{"formula": "gas-phase reaction Hf(NHtBu)(OMe)3 → Hf(NH2)(OMe)3 + Me2C=CH2", "xc": "ωB97M-V//PBE0-D3(BJ)", "remark": "not checked against measurements", "Gibbs free energy of reaction at 298 K and 1 bar [kJ mol⁻¹]": 11}